Computed values

Ag2SbS3 [Imm2, No. 44] / r2SCAN+rVV10 / interband contribution to ε2 at 0.5 eV 11 / interband contribution to ε2 at 0.75 eV 17 / interband contribution to ε2 at 1 eV 9.0 / interband contribution to ε2 at 1.25 eV 5.7 / interband contribution to ε2 at 1.5 eV 3.5 / interband contribution to ε2 at 2 eV 2.2
NbNiTe5 [Cmcm, No. 63] / r2SCAN+rVV10 / interband contribution to ε2 at 3 eV 13 / interband contribution to ε2 at 5 eV 7.1
Mg2Ag4Sn [Immm, No. 71] / DFT-r2SCAN / interband contribution to ε2 at 0.5 eV 85 / interband contribution to ε2 at 0.75 eV 63 / interband contribution to ε2 at 1 eV 32 / interband contribution to ε2 at 1.25 eV 24 / interband contribution to ε2 at 1.5 eV 17 / interband contribution to ε2 at 2 eV 15
AgPtO3 [R-3, No. 148] / DFT-r2SCAN / interband contribution to ε2 at 3 eV 5.9 / interband contribution to ε2 at 5 eV 4.7